DFT results

Formula	Symmetry	Case	Functional	Remark	Result
isolated neutral F–Rh diatomic system	-	lowest electronic state identified	scalar-relativistic r2SCAN	-	energy difference ΔE between the second-lowest and lowest electronic configurations found at a separation of 1.2 Å 0.64 eV; energy difference ΔE between the second-lowest and lowest electronic configurations found at a separation of 1.3 Å 0.31 eV; energy difference ΔE between the second-lowest and lowest electronic configurations found at a separation of 1.4 Å 0.07 eV; energy difference ΔE between the second-lowest and lowest electronic configurations found at a separation of 1.5 Å 0.07 eV; energy difference ΔE between the second-lowest and lowest electronic configurations found at a separation of 1.6 Å 0.14 eV
a free-standing (101) film of 5 cation layers cut from tetragonal (P42/nmc) ZrO2	-	indexed on a 3.6 × 3.6 × 5.2 Å cell, with 6 H2O taken up on each face per 45 Å² cell	r2SCAN+rVV10	the same calculation in HSE06 missed its lab check; some molecules are loosely bound and turn easily; sensitive to the arrangement of H; the k-mesh can miss a band edge	bulk-referenced ionization potential (average of the two surfaces) 5.79 eV
tetragonal La3Ni2B2N3	I4/mmm	at the r2SCAN equilibrium geometry	LAK + Boltzmann transport with a constant mean free path	the same calculation in r2SCAN missed its lab check; so anisotropic that a polycrystal's value can lie far from the mean	weak-field ordinary Hall coefficient at 295 K with the magnetic field along the a axis -4.28 ×10⁻¹⁰ m³/C; ordinary Hall resistivity per unit field ρ_H/B at 295 K for weak B along c (negative for electron-like conduction) -1.38 ×10⁻¹⁰ m³/C; direction-averaged initial slope dρ_H/dB of the ordinary Hall resistivity at 295 K (negative if electron-like) -3.31 ×10⁻¹⁰ m³/C
an isolated pair of neutral Ru and Ba atoms	-	lowest electronic state found, spin-unrestricted	scalar-relativistic PBE0	unlike r2SCAN's	2M_S at R = 0.7 Å 2
cubic Ag	Fm-3m	isolated [100] wire in vacuum, 0.46 nm in diameter,, periodic cell of 4 atoms, current parallel to the wire, at 300 K	RPBE on rescaled r2SCAN geometries	not checked against measurements	ballistic conductance for a Fermi level shift of -0.2 eV 2.95 G₀; ballistic conductance for a Fermi level shift of -0.1 eV 2.99 G₀; ballistic conductance for a Fermi level shift of +0.1 eV 3.00 G₀; ballistic conductance for a Fermi level shift of +0.2 eV 3.01 G₀
Cl on O's site in amorphous In-Ga oxide (In:Ga = 1:2)	-	at an O site originally bonded to Ga at 1.82 Å, In at 2.10 Å, In at 2.21 Å, Fermi level at the conduction band minimum, against ½Cl2 and ½O2	HISS	a learned potential made the glass; not checked against measurements; one site in one model	energy required to form the defect in charge state +1 1.84 eV
SiH4 adsorbate on the silicon-terminated (111) face of TiSi2 in the C54 structure	-	-	optB88-vdW//rev-vdW-DF2	the same calculation in rev-vdW-DF2 missed its lab check on binding energies; a pose with a barely broken bond is lower; some starts fell apart, so it may be short-lived	Gibbs free energy change on adsorption (harmonic) at 200 °C and 10 Pa 0.66 eV; Gibbs free energy change on adsorption (harmonic) at 300 °C and 10 Pa 0.84 eV; Gibbs free energy change on adsorption (harmonic) at 400 °C and 10 Pa 1.01 eV
dried amorphous SiO2, with strained, exposed Si and 1.4 free OH per nm²	-	reaction SiH3Cl → SiH3* + Cl*, 1.45 nm² cell, gas at 10 Pa	transition-state theory on rev-vdW-DF2//r2SCAN+rVV10	this method missed its lab check on sticking probabilities; one patch of a glass that a learned potential made; the slab has a lower form	activation energy of the reaction from the adsorbed state, from the local Arrhenius slope at 250 °C 0.59 eV; log10[k(250 °C)/s⁻¹] for the adsorbed precursor state reacting 6.3; common logarithm of the rate coefficient for the reverse process (per second) at 250 °C -14.7; log10 of the reaction probability per surface collision at 250 °C -6.5
CO_ad → C_ad + O_ad on the (110) surface of Mo	-	-	optB88-vdW//rev-vdW-DF2	not checked against measurements	Δ_rE for separately adsorbed species -1.71 eV
free-standing InSe monolayer with As at the Se site	-	-	rev-vdW-DF2	a lower bound, as the guest's own compounds aren't counted; not checked against measurements	E^f[D^0] at the In-rich limit, with solid As as the As reservoir 0.87 eV; E^f[D^0] at the Se-rich limit, with solid As as the As reservoir 1.75 eV
(N2)_i in amorphous In–Ga–Zn–O (In:Ga:Zn = 5:1:6)	-	at a site next to a void, relaxing in charge state 0 to molecular N2 with one N not bonded to any metal and the other bonded to Zn at 2.46 Å, Fermi level at the CBM, relative to N2 gas	HSE06 (relaxed in HSE06)	a learned potential made the glass; not checked against measurements; without dispersion; one site in one model; includes a lasting rearrangement of the glass	energy required to form the defect in charge state 0 1.46 eV
gas-phase dissociative ionization e⁻ + Ru(CO)4(thf) → Ru(CO)3(thf)⁺ + CO + 2 e⁻	-	thf: tetrahydrofuran	r2SCAN-D4//ωB97X-D3(BJ)	not checked against measurements	0 K thermochemical threshold energy 8.07 eV
polar Pca2₁ ZrO2 containing Gd on 6.25% of cation sites together with compensating O-site vacancies on 1.56% of O sites	-	+1% biaxially strained (111) film, disorder represented by a single Zr30Gd2O63 SQS, concerted polarization flip via Pbcm as the oxygens pass between cations from one side of their plane to the other	DFT-r2SCAN	the same calculation in r2SCAN+rVV10 missed its lab check; real films switch at far lower fields	intrinsic E_c from the steepest slope of the path (forward) 16.1 MV/cm; E_c (intrinsic, max. path slope, backward) 15.2 MV/cm
gas-phase dissociative ionization e⁻ + Si(nPr)(OMe)3 → Si(OMe)3 + nPr⁺ (rearranged) + 2 e⁻	-	-	r2SCAN-D4//ωB97X-D3(BJ)	not checked against measurements	0 K thermochemical threshold energy 10.87 eV
an isolated pair of neutral Xe and Pb atoms	-	lowest electronic state found	scalar-relativistic r2SCAN	-	E(HOMO) at a distance of 0.9 Å -2.39 eV; E(HOMO) at a distance of 1 Å -2.71 eV; E(HOMO) at a distance of 1.1 Å -3.00 eV; E(HOMO) at a distance of 1.2 Å -3.23 eV; E(HOMO) at a distance of 1.3 Å -3.41 eV; E(HOMO) at a distance of 1.4 Å -3.52 eV
amorphous multicomponent oxide with In, Ga and Zn cations in a mole ratio of 1:3:2	-	O atom (neighbours Zn at 1.93 Å (which has 5 O), In at 2.10 Å (6 O), In at 2.12 Å (6 O)), defect-free quenched configuration #3, spectral broadening 1 eV, measured ZnO peak used as the energy calibration standard	r2SCAN with a full core hole	such values missed their lab check; a learned potential made the glass	photon energy at which the O K-edge absorption cross section first reaches 0.25 Mb 531.26 eV; O K-edge XAS centroid (528–548 eV) 538.21 eV; 1st peak energy in O K-XANES (of 4 peaks) 532.7 eV; hν at the 2nd of 4 O K-edge absorption maxima 536.9 eV; energy of the 3rd of 4 peaks in the O K-edge XAS spectrum 539.8 eV; 4th peak energy in O K-XANES (of 4 peaks) 543.5 eV
AlN(10-10), with one NH2 on each top Al and one H on each top N	-	band of the Al-N stretch of NH bonded to Al and Hf (mixed with the Hf-N stretch of NH bonded to Al and Hf; wag of NH2 bonded to Al and Hf; one mode per cell) at the reacting site after the step N-H* + HfCl4 → N-HfCl3* + HCl, 0.9 nm² cell	rev-vdW-DF2	not checked against measurements; the product may have lower forms	integrated IR absorption intensity per cell, polarised along the surface normal 40 km/mol
InI + Br⁻ channel of DEA to gaseous InBrI	-	-	r2SCAN-D4//ωB97X-D3(BJ)	not checked against measurements	0 K thermochemical threshold energy -1.56 eV
dissociation of adsorbed N2 into 2 N adatoms on the Al-terminated Al3Ta(110) surface	-	-	r2SCAN+rVV10//rev-vdW-DF2	not checked against measurements	Δ_rE for separately adsorbed species -1.70 eV
gas-phase reaction B(NEtMe)3 + HF → BF(NEtMe)2 + HNEtMe	-	-	ωB97M-V//PBE0-D3(BJ)	not checked against measurements; the barrier from the reactants' complex may be much higher	enthalpy of activation at 298 K (one step, relative to separated reactants) 40.1 kJ mol⁻¹; Δ‡G (one step, 298 K, 1 bar, from separated reactants) 84 kJ mol⁻¹; Δ‡G (one step, 500 K, 1 bar, from separated reactants) 114 kJ mol⁻¹; Δ‡G (one step, 700 K, 1 bar, from separated reactants) 144 kJ mol⁻¹
surface-bound Mo(HI)(NH)I on (001)-oriented, Mo/N-terminated beta-phase Mo2N	-	-	r2SCAN+rVV10//rev-vdW-DF2	the same calculation in rev-vdW-DF2 missed its lab check; the program warned about an electronic state; some starts fell apart, so it may be short-lived	formation energy taking Mo(s), HI(g), NH3(g) and H2(g) as the reference states -2.53 eV
aqueous cleavage of the B-O bond of B(OH)2-OSi(OH)3 (a cluster model of borosilicate glass) by water (helped by ethylenediamine)	-	microsolvated by 3 extra waters, 1 mol/L etchant, associative route	r2SCAN-D4/SMD//B3LYP-D4	this method missed its lab check	Gibbs free energy barrier at 25 °C (largest rise from the reactants or any preceding minimum) 41.9 kJ mol⁻¹; log10 of the Eyring rate constant per bond (s⁻¹) at 25 °C and 1 M etchant 5.4
gas-phase dissociative ionization e⁻ + HiPr-fmd → CH3CHNCHNHCH(CH3)2 + CH3⁺ + 2 e⁻	-	parent molecule: N,N'-diisopropylformamidine	PBE0-D3(BJ)//ωB97X-D3(BJ)	-	0 K thermochemical threshold energy 13.08 eV
rearranged clean β-Ga2O3(010) following O → 2 Cl substitution at 2.9 sites/nm²	-	removal of one surface atom as GaCl3(g), surface unit cell of 1.37 nm²	RPBE//r2SCAN+rVV10	not checked against measurements; a rebuilt layer, which a real surface needn't reach; an upper bound	energy required for removal at the least strongly held site found, any ligands being taken from the surface 1.42 eV